Simulation summary

According to transition-state theory on optB88-vdW//r²SCAN+rVV10, the reaction Mo(cht)(CO)3 → Mo(cht)(CO)2* + CO* (and then CO leaves to the gas; Mo(cht)(CO)3 = tricarbonyl(cycloheptatriene)molybdenum) at a full inhibitor layer of acetylacetone (enol) (bound by Hacac → C5H7O2* + ½ H2; 3.4 per nm²), less one molecule per cell, on clean TiN (100) facet (1.78 nm² cell, gas at 10 Pa) (remark: not checked against measurements; a spectator ligand has slipped on or left its metal; with estimated vibrations) has an activation energy of the reaction from the adsorbed state, from the local Arrhenius slope at 250 °C of 1.24 eV, a log10(k/s⁻¹) from the adsorbed state at 250 °C of 1.2, a log10 of the rate constant of the reverse reaction in s⁻¹ at 250 °C of 6.9, a −kB d ln k_des/d(1/T) of the gaseous product at 250 °C of 0.93 eV, a log10[k_des(product) (s⁻¹)] at 250 °C of 6.9 and a log10 of the reaction probability per surface collision at 250 °C of -12.5.

At the optB88-vdW//r²SCAN+rVV10 level, the reaction [C4H9S]* + ZrCl4 → Cl* + [C4H9S]ZrCl3 at a full inhibitor layer of butanethiol (bound by BuSH + OH* → C4H9S* + H2O; 3.3 per nm²) on amorphous HfO2 with 6.7 OH per nm² (1.19 nm² cell) (remark: not checked against measurements; in the adsorbed product the ligand only bridges to the surface; one patch of a glass that a learned potential made) shows a reaction energy to the adsorbed products, relative to the separated reactants of -1.03 eV.

At the transition-state theory on r²SCAN+rVV10 level, bis(1-dimethylamino-2-propoxo)nickel adsorbed on amorphous SiO2 surface with an OH density of 4.1 nm⁻² (1.45 nm² cell, gas at 10 Pa) (remark: not checked against measurements; one patch of a glass that a learned potential made; the slab has a lower form) shows a lg θeq for molecular adsorption at 250 °C, with no reactions considered of 0.0.

According to optB88-vdW//r²SCAN+rVV10, the reaction Si(OH)(OtBu)3 → Si(OH)(OtBu)2* + OtBu* (Si(OH)(OtBu)3 = tris(tert-butoxy)(hydroxy)silane) at a full inhibitor layer of butanethiol (bound by BuSH → C4H9S* + ½ H2; 5.7 per nm²), less one molecule per cell, on bare (0001) face of ruthenium (1.57 nm² cell) (remark: not checked against measurements; from a constrained structure, not a true saddle) has a ΔETS (vs. separated reactants) of 6.12 eV, an ETS − EIS, with the adsorbed state as initial state (IS) of 7.16 eV and a change in transition-state energy due to the inhibitor (inhibited − uninhibited, most favorable site on each) of 7.12 eV.